First-principles data

Task: estimate the r²SCAN result for a film, in (0001) orientation, of NiCu2Al2 (about 10 Å thick (on the ordered crystal's own axes), with In for the outermost Al).
Answer: density of states within about 0.2 eV of the Fermi energy 0.598 states/eV per atom